Ru3ZrGe2Si2 (Pm, no. 6); PBEsol; ΔE_f -0.4 eV atom⁻¹
CaCrO3 (Pm-3m); r2SCAN+rVV10 (remark: not the ground state); ΔE_f -2.7 eV atom⁻¹
Al6CoNi3Pt2 (Amm2, no. 38); PET-OMat-S (machine-learned potential); ΔE_f -0.7 eV atom⁻¹
InCd2AgSe4 (Cm, no. 8); vdW-DF-C09; ΔE_f -0.4 eV atom⁻¹
CdAg2S2 (P2_1/c, no. 14); PBEsol; ΔE_f -0.2 eV atom⁻¹
CdSnHg4Zn2Te8 (Cm); SG4 (remark: doubtful: it includes the strain energy of another functional's geometry); ΔE_f -0.2 eV atom⁻¹
PtPd2CoSe6 (R-3, no. 148); HSE06; ΔE_f -0.3 eV atom⁻¹
Cu2In5GaP4S4 (I-42m); r2SCAN-L (remark: doubtful: it includes the strain energy of another functional's geometry); ΔE_f -0.5 eV atom⁻¹
MnPt5 (Amm2); PET-OMat-S (machine-learned potential); ΔE_f -0.2 eV atom⁻¹
Ti2Co3Rh3 (R-3m); rMS-RPBEl (remark: doubtful: it includes the strain energy of another functional's geometry); ΔE_f -0.4 eV atom⁻¹
Sr4PdCuZn2 (P-6); HSE06 (remark: doubtful: it includes the strain energy of another functional's geometry); ΔE_f -0.3 eV atom⁻¹
MnPt9Au2 (P4/mmm); LDA; ΔE_f 0.0 eV atom⁻¹